r2SCAN meta-GGA run on Ti2NiAu (P4mm) finished: elastic constant (C11) = 209 GPa, elastic constant (C12) = 127 GPa, elastic constant (C13) = 133 GPa, elastic constant (C33) = 213 GPa, elastic constant (C44) = 89.8 GPa, elastic constant (C66) = 83.7 GPa
r2SCAN meta-GGA run on Cu3 Y2 Zn4 (Fmmm) finished: plasma frequency = 4.29 eV, rms Fermi velocity = 5.83 ×10⁵ m/s, resistivity times mean free path = 16.4 ×10⁻¹⁶ Ω m², lowest plasma frequency = 3.63 eV, highest plasma frequency = 4.74 eV, resistivity times mean free path along best axis = 13.9 ×10⁻¹⁶ Ω m²
r2SCAN meta-GGA run on Bi1 Cs3 F8 (P63mc) finished: quadrupole coupling size (Bi) = 53.2 MHz, highest NQR line (Bi) = 8.86 MHz
r2SCAN meta-GGA run on Bi3 Pd12 Zn1 (P4/mmm) finished: elastic constant (C11) = 197 GPa, elastic constant (C12) = 122 GPa, elastic constant (C13) = 126 GPa, elastic constant (C33) = 186 GPa, elastic constant (C44) = 57.3 GPa, elastic constant (C66) = 46.3 GPa
r2SCAN meta-GGA run on Mo1 Nb3 S6 (P6322) finished: mean Bader charge (Nb) = 1.53 e, mean Bader charge (Mo) = 1.28 e, mean Bader charge (S) = -0.98 e
r2SCAN meta-GGA run on Ac1 Cu3 F12 Rb2 (R-3m) finished: electrons per atom (filled shells, Ac 5f) = 0.4, band centre from the Fermi level (filled shells, Ac 5f) = -4.32 eV, electrons per atom (filled shells, F 2p) = 5.6, band centre from the Fermi level (filled shells, F 2p) = -4.01 eV
r²SCAN+rVV10 shifted to the HSE06 gap run on Cs1 Np1 S5 Sc1 (Cmcm) finished: refractive index at 589 nm (along a) = 2.69, refractive index at 589 nm (along b) = 2.48, refractive index at 589 nm (along c) = 2.88
r2SCAN meta-GGA run on Ag1 Au4 Zn3 (I4/mmm) finished: nearest neighbours (Au–Zn) = 2.70 Å, nearest neighbours (Ag–Au) = 2.85 Å
r2SCAN meta-GGA run on Mn3 Ta2 V1 (P4/mmm) finished: electrons per atom (filled shells, Ta 5d) = 4.0, band centre from the Fermi level (filled shells, Ta 5d) = -2.91 eV, electrons per atom (filled shells, V 3d) = 3.9, band centre from the Fermi level (filled shells, V 3d) = -2.21 eV, electrons per atom (filled shells, Mn 3d) = 6.0, band centre from the Fermi level (filled shells, Mn 3d) = -1.94 eV
r²SCAN+U shifted to the HSE06 gap run on F4 Mg1 O8 V4 (P1) finished: refractive index at 589 nm (at 53° from b) = 2.02, refractive index at 589 nm (at 45° from b) = 2.12, refractive index at 589 nm (at 20° from c) = 2.30
r2SCAN meta-GGA run on LaPd5P2 (Immm) finished: field gradient Vzz (La) = -4.58 ×10²¹ V/m², field gradient's asymmetry (La) = 0.53, quadrupole coupling size (La) = 22.8 MHz, highest NQR line (La) = 4.75 MHz, field gradient Vzz (P) = -3.43 ×10²¹ V/m², field gradient's asymmetry (P) = 0.94
r2SCAN meta-GGA run on As2 Ga1 Ti5 (I4/mcm) (remark: metallic, and in good metals electrons carry most of the heat) finished: bulk over shear modulus = 1.89, longitudinal sound speed = 6.34 km/s, transverse sound speed = 3.53 km/s, mean sound speed = 3.93 km/s, Debye temperature = 468 K, minimum lattice thermal conductivity = 1.2 W/(m K)
r2SCAN meta-GGA run on La5 Rh1 Sn2 (Pbam) finished: states at the Fermi level per eV per atom of its element (La 5d) = 0.99, states at the Fermi level per eV per atom of its element (La 4f) = 0.090, states at the Fermi level per eV per atom of its element (Rh 4d) = 0.15, states at the Fermi level per eV per atom of its element (Sn 5s) = 0.013, states at the Fermi level per eV per atom of its element (Sn 5p) = 0.25
r²SCAN+rVV10 run on Tl3Th2PuTe6 (C2/m) finished: mean Bader charge (Tl) = 0.49 e, mean Bader charge (Th) = 1.89 e, mean Bader charge (Pu) = 1.37 e, mean Bader charge (Te) = -1.10 e
r2SCAN meta-GGA run on Dy5Ge3C (P63/mcm) finished: energy of formation = -0.9 eV/atom
r2SCAN meta-GGA run on Ca3Pd20Si6 (Fm-3m) finished: field gradient Vzz (Si) = 1.55 ×10²¹ V/m², field gradient's asymmetry (Si) = 0.00